Calculated properties

RPBE on rescaled r2SCAN geometries run on cubic CoSi₂ (space group Fm-3m, #225), (111) cleavage with Se replacing Si atoms at the fracture plane, C1 fluorite type, Se density 2.05 nm⁻² (1/4 planar primitive cells), cell kept neutral, split between atomic planes 1.53 Å apart, Si as the outermost layer on each side (remark: not checked against measurements) finished: relaxed ΔW_sep per Se atom (bulk-to-surface E_seg, negative if embrittling) = -2.20 eV, relaxed (W_sep − W_sep,pure)/W_sep,pure = -26.7 %, Griffith work of fracture after relaxation (both fracture surfaces together) = 1.925 J/m2
PBEsol on rescaled r2SCAN geometries run on tetragonal MoSi₂ (space group I4/mmm, #139), (001) cleavage with Se replacing Si atoms at the fracture plane, C11b structure, Se sheet of 2.44 nm⁻² or 1 per 4 primitive surface cells, uncharged cell, fracture plane between atomic layers spaced 1.33 Å, Si outermost on each face (remark: not checked against measurements) finished: relaxed ΔW_sep per Se atom (bulk-to-surface E_seg, negative if embrittling) = -2.70 eV, relaxed (W_sep − W_sep,pure)/W_sep,pure = -20.1 %, Griffith work of fracture after relaxation (both fracture surfaces together) = 4.21 J/m2